{"compound": "DyPdCu3Au", "space_group": "R3m", "method": "GAM", "DOS spin polarization near EF [%]": -77.47, "largest local spin magnetic moment μ_spin [Bohr magnetons]": 4.495}
{"compound": "La2CuSn6", "space_group": "Amm2", "system": "+2% equibiaxial strain in (001)", "method": "PBEsol", "D(E) averaged from about 0.2 eV below to about 0.2 eV above EF [states/eV per atom]": 0.296, "strain energy [meV atom⁻¹]": 7.961, "mean biaxial stress (tension positive) [GPa]": 2.385}
{"compound": "Li2MgSnTe4", "space_group": "I-4", "method": "WC", "remark": "without LO-TO splitting", "highest Γ-point phonon frequency [1/cm]": 344}
{"compound": "Cs2FeSe2O6", "space_group": "R-3m", "method": "r2SCAN", "E_form [eV/atom]": -1.35}